compound  system  method  remark  thermochemical threshold Eth(0 K) [eV]
gas-phase ion-pair formation e⁻ + Hthd → thd⁺ (rearranged) + H⁻ + e⁻  parent molecule: 2,2,6,6-tetramethyl-3,5-heptanedione (enol), thd: the neutral radical of the 2,2,6,6-tetramethyl-3,5-heptanedionato ligand  ωB97M-V//ωB97X-D3(BJ)  not checked against measurements  9.44
gas-phase dissociative ionization e⁻ + BMe2(O2CH) → BMe(O2CH) + CH3⁺ + 2 e⁻  -  PBE0-D3(BJ)//ωB97X-D3(BJ)  not checked against measurements  13.30
the gas-phase dissociative ionization e⁻ + SiH3CH2SiH2Me → CH3SiH2CH2SiH2⁺ (rearranged) + H + 2 e⁻  parent molecule: 1,3-disilabutane  PBE0-D3(BJ)//ωB97X-D3(BJ)  not checked against measurements  9.96
gas-phase EI fragmentation CF2BrI + e⁻ → [CF2I]⁺ + Br + 2e⁻  -  B2GP-PLYP-D3(BJ)//ωB97X-D3(BJ)  this method's mean absolute error is over its lab check's limit  10.69
the gas-phase ion-pair formation e⁻ + GeF4(py) → GeF4⁻ + pyridine⁺ + e⁻  py: pyridine  B2GP-PLYP-D3(BJ)//ωB97X-D3(BJ)  not checked against measurements  8.58
gas-phase dissociative ionization e⁻ + HfMeF3 → HfMeF2 + F⁺ + 2 e⁻  -  B2GP-PLYP-D3(BJ)//ωB97X-D3(BJ)  not checked against measurements  24.49
gas-phase ion-pair formation e⁻ + GeHMe → GeH⁺ + CH3⁻ + e⁻  -  r²SCAN-D4//ωB97X-D3(BJ)  not checked against measurements  10.63
dissociative ionization of gaseous IrF(CO)2 to IrF(CO)⁺ + CO + 2e⁻ by electron impact  -  r²SCAN-D4//ωB97X-D3(BJ)  not checked against measurements; includes a large, rough spin-orbit shift  12.61
the gas-phase dissociative electron attachment e⁻ + GeClI2 → GeI2 + Cl⁻  -  PBE0-D3(BJ)//ωB97X-D3(BJ)  not checked against measurements  -1.22
gas-phase dissociative electron attachment e⁻ + WCp(NO) → WCp + NO⁻  -  ωB97M-V//ωB97X-D3(BJ)  not checked against measurements; a ground state's spin is unsure; spin-contaminated; a structure keeps a stray imaginary mode  3.54
gas-phase dissociative electron attachment e⁻ + CuCp(PF3) → CuCp⁻ + PF3  -  ωB97M-V//ωB97X-D3(BJ)  not checked against measurements; a structure keeps a stray imaginary mode  1.00
the gas-phase dissociative electron attachment e⁻ + BaO → Ba + O⁻  -  B2GP-PLYP-D3(BJ)//ωB97X-D3(BJ)  not checked against measurements  4.17